YSF in P213 / r2SCAN+D4 / calculated E_g (direct) 4.55 eV